We ran DFT-HSE06 on YScSb(100) surface (P4/nmm) (10.7 Å slab) and found that its calculated VBM–CBM gap is 0.0 eV.
We ran r2SCAN-L on Zr8In4AlGa3 (I4/mmm) and found that its N(E) within ~0.4 eV of EF is 0.597 states/eV per atom.
When Sr6MgAg(100) surface (I4/mmm) (8.6 Å slab) is calculated with DFT-HSE06, the electron work function is 2.6 eV.
We ran DFT (LDA) on Ni3Si(100) surface (I4/mmm) (3.5 Å slab) and found that its N(E) within ~0.2 eV of EF is 0.887 states/eV per atom.
We ran mBJ on the neutral V(Ga) defect (site 2 of 2) in Ga2B3N5 (Cm) (30-atom host supercell) and found that its total spin magnetic moment of the cell is 3 μ_B and its maximum spin magnetic moment on a single atom is 0.589 μ_B.
We ran optPBE-vdW on Ti3WIr2(110) surface (P4/mmm) (8.8 Å slab) (remark: doubtful: it includes the strain energy of another functional's geometry) and found that its surface energy σ is 2.3 J/m^2.
When the neutral V(Ge) defect (3-fold site) in a sheet of Ge2O3 (30-atom host supercell) is calculated with DFT-HSE06, the conduction band minimum below the vacuum level is 2.0 eV.
We ran DFT-HSE06 on the neutral Pt(Zn) defect (site 3 of 3) in PtZn3 (C2/m) (32-atom host supercell) and found that its N(E) within ~0.4 eV of EF is 0.264 states/eV per atom.